Within PBEsol ΔSCF on HSE06 geometries, a Hf atom (bonded to 6 O at 2.04 to 2.17 Å; 2.1 Å from the defect's centre; 1.6 Å into the monoclinic HfO2 from the interface) at an O vacancy (charge +2; 3.4 Å into the monoclinic HfO2 from the interface) in a stack of monoclinic HfO2(001) film on an amorphous SiO2 substrate (remark: atoms' shifts narrowly missed their lab check; one small model of the interface; atoms move off their sites; the defect has rebonded away from its first site; the frozen core made Hf's shifts 21% too large in test molecules) is found to have a core-level Hf 4f binding-energy shift (relative to the mean line inside the monoclinic HfO2 without the defect) of 0.93 eV, an initial-state part of the Hf 4f shift (relative to the mean line inside the monoclinic HfO2 without the defect) of 0.85 eV and a final-state (screening) part of the Hf 4f shift (relative to the mean line inside the monoclinic HfO2 without the defect) of 0.08 eV.